First-principles data

r2SCAN+rVV10 predicts that niobium(IV) telluride [P-6m2] has a mean Bader basin volume V_Bader of Nb of 16.0 Å^3 and a mean Bader basin volume V_Bader of Te of 33.3 Å^3.
r2SCAN+U shifted to the HSE06 gap predicts that Co2OF3 [Cmcm] has a refractive index n_a at 589 nm of 1.68, a n (E ∥ b, λ = 589 nm) of 2.77 and a RI at 589 nm (along c) of 1.94.
DFT-r2SCAN gives Rh4Pt5Zn [P4/mmm] a V_zz(Zn) of -3.17 ×10²¹ V/m², a Zn quadrupolar asymmetry parameter η_Q of 0.00, a magnitude of C_Q(Zn) of 9.36 MHz and a highest ν_NQR(Zn) of 2.81 MHz.
DFT-r2SCAN predicts that Ba2SrIn2 [C2/m] has a stiffness matrix element C11 of 32.2 GPa, a stiffness matrix element C12 of 12.2 GPa, a stiffness matrix element C13 of 14.8 GPa, a stiffness matrix element C22 of 42.7 GPa, a stiffness matrix element C23 of 9.7 GPa and a stiffness matrix element C33 of 41.9 GPa.
DFT-r2SCAN gives Co2RuAl3 [P4/mmm] a stiffness matrix element C11 of 315 GPa, a stiffness matrix element C12 of 100 GPa, a stiffness matrix element C13 of 120 GPa, a stiffness matrix element C33 of 350 GPa, a stiffness matrix element C44 of 142 GPa and a stiffness matrix element C66 of 149 GPa.
r2SCAN+rVV10 gives BaSr3I8 [R-3m] an atomic volume of 46.8 Å³ per atom.
r2SCAN+rVV10 predicts that GdSBr [P2_1/c] has an atomic volume of 26.2 Å³ per atom.
DFT-r2SCAN predicts that Y2Al2Ge [Cmcm] has a worst-axis resistivity scaling figure of merit ρ_0 × λ of 45.1 ×10⁻¹⁶ Ω m².